First-principles data

Q: What does r2SCAN with HSE06 band edges give for a N dopant on an O site in zeta-Nb$_2$O$_5$ (Wyckoff site 8f, x = 0.11, y = 0.45, z = 0.97)?
A: The unpaired-electron count n$_{unp}$ at a net charge of +3 is 0.00, the unpaired-electron count n$_{unp}$ at a net charge of +2 is 1, the unpaired-electron count n$_{unp}$ at a net charge of +1 is 0.00 and the unpaired-electron count n$_{unp}$ at a net charge of -1 is 0.00.